Simulation summary

compound	case	functional	remark	¹⁷O C_Q [MHz]
amorphous InGaZnO4	O atom (bonded to 2 In and 1 Zn; 3.77 Å from the defect) at interstitial H (charge +1; as a hydroxyl; nearest metals Zn at 2.2 Å, In at 2.5 Å, In at 2.6 Å, Ga at 2.6 Å and In at 2.7 Å)	HSE06 on r²SCAN geometries	such values missed their lab check; a learned potential made the glass	3.58